Within r²SCAN+rVV10, a single Co adatom on Al(111) with Zn in a quarter of its top layer (remark: a lower site may have been missed; functionals disagree on its spin; the added element's arrangement is assumed) is found to have a nearest-neighbor Al distance at the saddle point of the minimum-barrier hop of 2.35 Å, a height above the topmost atom of the clean surface at the saddle point of the lowest-barrier hop of 1.67 Å and an abs(μ_spin) on the adatom (Hirshfeld, easiest-hop saddle) of 1.82 μ_B.